{"compound": "cubic perovskite barium titanate", "method": "LDA", "frequency of the highest optical mode at Γ in the computed cell [1/cm]": 759.4}